DFT results

r2SCAN+rVV10 gives wurtzite GaN with Ca replacing Ga at the 180° domain wall on (21-30) (IDB* structure, kink-kink separation 2.5 cells, kink-mediated wall motion using the existing kinks, defect charge state q = -1, areal density 1/(87 Å²) on the wall) (remark: not checked against measurements; uncorrected for its images' field, which can attract the wall) a defect–domain-wall binding energy (positive = attractive) of 0.205 eV and an absolute difference in defect energy between the two domains of 0.000 eV.

r2SCAN on r2SCAN+rVV10 geometries predicts that 180° domain wall on (010) in ferroelectric orthorhombic Pca2_1 Hf0.5Zr0.5O2 with Gd substituted for Hf at the wall (with tetragonal displacements inverted across the wall and no slip of the polar layers, giving local Pbca order, alternating cation planes normal to c, charge state -1, defect occupying (0, 0, 0) in reduced coordinates of the nonpolar parent, 53 Å² of wall per defect) (remark: not checked against measurements; uncorrected for its images' field, which can attract the wall) has a defect–domain-wall binding energy (positive = attractive) of 0.054 eV and an absolute difference in defect energy between the two domains of 0.000 eV.

HSE06 on r2SCAN+rVV10 geometries gives wurtzite AlN with Li replacing Al at the 180° domain wall on (10-10) (zigzag inversion domain boundary (IDB*), charge state q = -2, one defect per 93 Å² of wall) (remark: not checked against measurements; uncorrected for its images' field, which can attract the wall) a defect–domain-wall binding energy (positive = attractive) of 0.256 eV and an absolute difference in defect energy between the two domains of 0.000 eV.

LDA on r2SCAN+rVV10 geometries gives 180° domain wall on (100) in ferroelectric orthorhombic Pca2_1 HfO2 with N substituted for O at the wall (with the tetragonal pattern reversed and the polar layers in register, charge -1, defect at (0.25, 0.75, 0.25) of the non-polar parent's cell, 3-fold O site, one defect per 51 Å² of wall) (remark: not checked against measurements; uncorrected for its images' field, which can attract the wall) a defect–domain-wall binding energy (positive = attractive) of 0.078 eV and an absolute difference in defect energy between the two domains of 0.001 eV.

PBEsol on r2SCAN+rVV10 geometries predicts that 180° domain wall on (100) in ferroelectric orthorhombic Pca2_1 ZrO2 with Gd substituted for Zr at the wall (with the tetragonal pattern reversed and the polar layers in register, charge -1, defect at (0, 0, 0) of the non-polar parent's cell, one defect per 51 Å² of wall) (remark: not checked against measurements; uncorrected for its images' field, which can attract the wall) has a defect–domain-wall binding energy (positive = attractive) of 0.147 eV and an absolute difference in defect energy between the two domains of 0.000 eV.

r2SCAN+rVV10 predicts that the boron–scandium pair on the gallium sublattice at the 180-degree (10-10) domain wall in wurtzite-type GaN (zigzag IDB*, q = 0, defect sites (0.333, 0.667, 0) and (-0.667, -0.333, 0) in the nonpolar parent cell, 1 defect per 99 Å²) (remark: not checked against measurements) has a defect–domain-wall binding energy (positive = attractive) of 0.258 eV and an absolute difference in defect energy between the two domains of 0.000 eV.

r2SCAN+rVV10 predicts that 180° domain wall on (010) in ferroelectric orthorhombic Pca2_1 HfO2 with La substituted for Hf at the wall (with the tetragonal pattern kept and the polar layers in register, at -1% biaxial strain across the polar axis, charge -1, defect at (0, 0, 0) of the non-polar parent's cell, one defect per 53 Å² of wall) (remark: not checked against measurements; the wall slides freely from some places; uncorrected for its images' field, which can attract the wall) has a defect–domain-wall binding energy (positive = attractive) of 0.296 eV.

PBEsol on r2SCAN+rVV10 geometries gives 180° domain wall on (110) in ferroelectric orthorhombic Pca2_1 HfO2 with Y substituted for Hf at the wall (with the tetragonal pattern reversed and the polar layers in register, charge -1, defect at (0, 0, 0) of the non-polar parent's cell, one defect per 73 Å² of wall) (remark: not checked against measurements; uncorrected for its images' field, which can attract the wall) a defect–domain-wall binding energy (positive = attractive) of 0.044 eV and an absolute difference in defect energy between the two domains of 0.001 eV.

HSE06 on r2SCAN+rVV10 geometries predicts that wurtzite AlN with H replacing N at the 180° domain wall on (10-10) (zigzag inversion domain boundary (IDB*), charge state q = +2, one defect per 93 Å² of wall) (remark: not checked against measurements; uncorrected for its images' field, which can attract the wall) has a defect–domain-wall binding energy (positive = attractive) of 0.511 eV and an absolute difference in defect energy between the two domains of 0.000 eV.

LDA on r2SCAN+rVV10 geometries predicts that 180° domain wall on (010) in ferroelectric orthorhombic Pca2_1 Hf0.5Zr0.5O2 with H substituted for O at the wall (with the tetragonal pattern reversed and the polar layers in register, which is locally Pbca, cations ordered in planes that alternate along c, charge +1, defect at (0.25, 0.75, 0.25) of the non-polar parent's cell, 3-fold O site, one defect per 53 Å² of wall) (remark: not checked against measurements; uncorrected for its images' field, which can attract the wall) has a defect–domain-wall binding energy (positive = attractive) of 0.004 eV and an absolute difference in defect energy between the two domains of 0.001 eV.

r2SCAN on r2SCAN+rVV10 geometries predicts that Al in place of Hf at the 180° domain wall on (010) in polar orthorhombic (Pca21) Hf0.5Zr0.5O2 (with the tetragonal pattern kept and the polar layers in register, cations ordered in planes that alternate along c, at -2% biaxial strain across the polar axis, charge -1, defect at (0, 0, 0) of the non-polar parent's cell, one defect per 53 Å² of wall) (remark: not checked against measurements; the periodic cell distorts the wall's potential step; a lower state, in which the wall leaves or distant rows reverse, isn't counted; uncorrected for its images' field, which can attract the wall) has a defect–domain-wall binding energy (positive = attractive) of 0.381 eV.

PBEsol on r2SCAN+rVV10 geometries predicts that N_O at the 180° (100) domain wall in tetragonal PbTiO3 (under SrTiO3 epitaxial constraint on a and b, charge state -1, defect at (0.5, 0, 0.5) in paraelectric-cell coordinates, wall area per defect 65 Å²) (remark: not checked against measurements; uncorrected for its images' field, which can attract the wall) has a defect–domain-wall binding energy (positive = attractive) of 0.048 eV and an absolute difference in defect energy between the two domains of 0.000 eV.

HSE06 on r2SCAN+rVV10 geometries gives wurtzite AlN with Zr replacing Al at the 180° domain wall on (10-10) (zigzag inversion domain boundary (IDB*), charge state q = +1, one defect per 185 Å² of wall) (remark: not checked against measurements; uncorrected for its images' field, which can attract the wall) a defect–domain-wall binding energy (positive = attractive) of 0.048 eV and an absolute difference in defect energy between the two domains of 0.000 eV.

HSE06 on r2SCAN+rVV10 geometries predicts that (Al_Hf, V_O) defect pair at the 180° domain wall parallel to (010) in the polar orthorhombic Pca2₁ phase of HfO2 (with tetragonal displacements inverted across the wall and no slip of the polar layers, giving local Pbca order, defect associate of charge +1 occupying (0, 0, 0) and (0.25, -0.25, -0.25) in reduced coordinates of the nonpolar parent, 3-fold coordinated oxygen site, 53 Å² of wall per associate) (remark: not checked against measurements; uncorrected for its images' field, which can attract the wall) has a defect–domain-wall binding energy (positive = attractive) of -0.024 eV and an absolute difference in defect energy between the two domains of 0.346 eV.

LDA on r2SCAN+rVV10 geometries gives Si_Al–C_N pair at the 180° (11-20) domain wall in wurtzite AlN (armchair wall between inversion domains, defect charge 0, coordinates (0.333, 0.667, 0) and (-0.333, 0.333, 0) referred to the nonpolar parent cell, one complex in 107 Å² of wall) (remark: not checked against measurements) a defect–domain-wall binding energy (positive = attractive) of 0.034 eV and an absolute difference in defect energy between the two domains of 0.000 eV.

r2SCAN on r2SCAN+rVV10 geometries predicts that Mg_Al–O_N pair at the 180° (11-20) domain wall in wurtzite AlN (armchair wall between inversion domains, defect charge 0, coordinates (0.333, 0.667, 0) and (-0.333, 0.333, 0) referred to the nonpolar parent cell, one complex in 107 Å² of wall) (remark: not checked against measurements) has a defect–domain-wall binding energy (positive = attractive) of 0.092 eV and an absolute difference in defect energy between the two domains of 0.000 eV.